TaNbMo (Imma) (on the lattice of ZrNbMo) was studied in GGA-PBEsol, where its density of electronic states g(E) within roughly 0.2 eV on either side of the Fermi level equals 0.488 states/eV per atom, its ħω_p (directional average) equals 4.283 eV and its ρ_0λ averaged over transport directions equals 15.48 10⁻¹⁶ Ω m².
Ca3AgIn2 (P4/mmm) was studied in LAK (remark: doubtful), where its density of electronic states g(E) within roughly 0.2 eV on either side of the Fermi level equals 0.477 states/eV per atom.
rhombohedral N2 Ta1 Y1 (R-3m, No. 166) was studied in r2SCAN+SOC, where its density of electronic states g(E) within roughly 0.2 eV on either side of the Fermi level equals 0.320 states/eV per atom and its mean Fermi velocity ⟨v_F⟩ equals 6.194 10⁵ m/s.
Within r²SCAN, RuCu7 (Fm-3m) is found to have a density of electronic states g(E) within roughly 0.2 eV on either side of the Fermi level of 0.633 states/eV per atom.